Calculated properties

Q: What does PET-MAD-S 1.6 (machine-learned potential) give for YTaGe (P4/nmm, tetragonal)?
A: The enthalpy of formation is -0.68 eV/atom.

Q: What does GGA-PBEsol give for Mn4OsGa (C2/m) (remark: doubtful)?
A: The enthalpy of formation is 0.00 eV/atom.